DFT results

Compound, Symmetry, Case, Functional, Remark, Result
PtCo₂Si₆, Immm, -, PET-OMat-S (machine-learned potential), -, shear modulus (Hill average) 46.85 GPa; Young's modulus (Hill average) 128.5 GPa
PtNi3GeSi3, Pm, "+3% uniaxial strain along [100], other dimensions held", PBE, -, density of states within about 0.2 eV of the Fermi level 0.315 states/eV per atom
Be2Ta, Fd-3m, at 6 GPa, r2SCAN, -, lowest optical phonon at the zone centre (negative if imaginary) 186.9 cm⁻¹
B₄N₃P, Pmm2, -, LDA, doubtful: it includes the strain energy of another functional's geometry, formation energy -0.7 eV per atom